Computed values

compound  space group  theory  enthalpy of formation [eV atom⁻¹]
Nb3W2Si3  P63/mcm  DFT-PBE  -0.4
In2BSb2As  #44  PET-MAD-S 1.6 (machine-learned potential)  0.1